## Ba2FeNbO6 [Amm2]
rSCAN results
remark: doubtful: it includes the strain energy of another functional's geometry
heat of formation: -2.8 eV per atom

## 4H-SiC, initial space group P63mc
PET-OMAD-S+D3(BJ) (machine-learned potential) results
heat of formation: -0.3 eV per atom
measured: formation enthalpy = -66.6 kJ/mol (4H)

## GaBPAs [#160]
r²SCAN results
heat of formation: -0.2 eV per atom

## Li$_{4}$AgAlSn$_{2}$ [#12]
PBE results
remark: doubtful: it includes the strain energy of another functional's geometry
heat of formation: -0.2 eV per atom

## Sn$_{3}$GeO$_{4}$ [#8]
SevenNet-0 (machine-learned potential) results
remark: doubtful: it includes the strain energy of another functional's geometry
heat of formation: -1.2 eV per atom

## MgSiAs2 [R-3m]
PBEsol results
heat of formation: -0.2 eV per atom

## Hf$_{2}$TiTaO$_{8}$ [#10]
PBE results
heat of formation: -3.2 eV per atom

## Pb$_{2}$ZrTiO$_{6}$ [#8]
MACE-MPA-0+D3(BJ) (machine-learned potential) results
heat of formation: -2.6 eV per atom

## Cd$_{4}$S$_{3}$Se [#166]
PBEsol results
heat of formation: -0.5 eV per atom

## NaWO3 [Pm-3m]
PBEsol results
heat of formation: -2.2 eV per atom

## CdZn$_{3}$S$_{2}$Te$_{2}$ [#115]
r²SCAN results
remark: doubtful: it includes the strain energy of another functional's geometry
heat of formation: -0.7 eV per atom

## ZrWTe8 [P422]
r²SCAN results
remark: doubtful: it includes the strain energy of another functional's geometry
heat of formation: -0.3 eV per atom

## HfSiO4 [P-4m2]
SevenNet-l3i5+D3(BJ) (machine-learned potential) results
heat of formation: -2.7 eV per atom
measured: HfSiO4 (hafnon (zircon structure), I41/amd): formation enthalpy = -2050.6 kJ/mol (298 K, drop solution calorimetry)

## Mn$_{2}$PI [#166]
PET-OMat-S (machine-learned potential) results
remark: not the ground state
heat of formation: -0.2 eV per atom

## MgCrPBr [#25]
PBEsol results
heat of formation: -0.3 eV per atom

## Mo$_{4}$STe$_{7}$ [#8]
optB88-vdW results
heat of formation: -0.3 eV per atom

## Hf$_{3}$Mo$_{3}$C$_{2}$N$_{4}$ [#164]
PBEsol results
heat of formation: -0.5 eV per atom

## ZrTiS$_{4}$ [#164]
r2SCAN+rVV10 results
remark: doubtful: it includes the strain energy of another functional's geometry
heat of formation: -1.7 eV per atom

## ScTaGa2 [Pmm2]
PET-OMAD-S (machine-learned potential) results
heat of formation: -0.3 eV per atom

## K$_{4}$P$_{3}$ [#63]
PET-OMat-S (machine-learned potential) results
heat of formation: -0.4 eV per atom

## Ga$_{3}$AlN$_{4}$ [#215]
PBE results
heat of formation: -0.8 eV per atom

## AlGa$_{5}$N$_{6}$ [#156]
LDA results
heat of formation: -1.0 eV per atom

## YAg$_{2}$Al$_{3}$ [#191]
PBEsol results
heat of formation: -0.3 eV per atom

## Mg$_{4}$ZnO$_{5}$ [#166]
MACE-MPA-0 (machine-learned potential) results
heat of formation: -2.6 eV per atom

## Co$_{2}$OS [#160]
PBE results
heat of formation: -0.3 eV per atom

## SbB$_{3}$O$_{6}$ [#5]
PBEsol results
heat of formation: -2.2 eV per atom

## Ta$_{3}$Nb$_{3}$Ga$_{2}$ [#25]
MACE-MPA-0 (machine-learned potential) results
heat of formation: -0.2 eV per atom

## GaLuO$_{3}$ [#44]
MACE-MPA-0+D3(BJ) (machine-learned potential) results
heat of formation: -2.9 eV per atom

## TiMo$_{2}$SiC$_{4}$ [#156], P3m1-ordered, unlike-pair fraction 30%
PBEsol results
heat of formation: 0.2 eV per atom

## MgZn$_{3}$S$_{3}$Te [#156]
LAK results
remark: doubtful: it includes the strain energy of another functional's geometry
heat of formation: -1.1 eV per atom

## GeBi$_{2}$S$_{2}$Te$_{2}$ [#8]
LAK results
remark: doubtful: it includes the strain energy of another functional's geometry
heat of formation: -0.1 eV per atom

## SbI$_{2}$, isolated sheet
MACE-MPA-0 (machine-learned potential) results
heat of formation: 0.0 eV per atom